Simulation summary

calcium silver fluoride (CaAg$_{5}$F$_{8}$) (I$\bar{4}$), Cu dopant on an Ag site (4-fold site), 1/10 substitution; HSE06 hybrid DFT (remark: doubtful: the cells may be in different spin or electronic states, so their differences needn't come from the stated change); density of states N(E) averaged over approximately E$_{F}$ ± 0.4 eV 0.000 states/eV per atom
palladium bismuth phosphide (Pd$_{8}$Bi$_{3}$P) (Cm); DFT (PBEsol); density of states N(E) averaged over approximately E$_{F}$ ± 0.4 eV 0.377 states/eV per atom
W$_{2}$Ta$_{2}$S$_{3}$Se$_{5}$ (Pm); r2SCAN+SOC; density of states N(E) averaged over approximately E$_{F}$ ± 0.4 eV 0.350 states/eV per atom
LaPt2Al3 (P6/mmm); DFT (PBEsol); density of states N(E) averaged over approximately E$_{F}$ ± 0.4 eV 0.527 states/eV per atom
cobalt palladium oxide (CoPdO$_{3}$) (R$\bar{3}$), neutral native Co interstitial, 40-atom host supercell; r2SCAN meta-GGA; density of states N(E) averaged over approximately E$_{F}$ ± 0.4 eV 0.668 states/eV per atom
LaScPd$_{6}$ intermetallic (P4/mmm); rev-vdW-DF2; density of states N(E) averaged over approximately E$_{F}$ ± 0.4 eV 0.536 states/eV per atom
ZrV4Ru5 (P4/mmm), neutral H interstitial, 40-atom cell; r2SCAN+rVV10; density of states N(E) averaged over approximately E$_{F}$ ± 0.4 eV 1.004 states/eV per atom
MnCu$_{2}$Ga intermetallic (P4/mmm), neutral Cu-on-Ga antisite, 32-atom host supercell; optPBE-vdW; density of states N(E) averaged over approximately E$_{F}$ ± 0.4 eV 0.516 states/eV per atom; spin polarization near E$_{F}$ -4.91 %; total magnetic moment per cell 0.937 μ_B; largest atomic spin magnetic moment 3.168 μ_B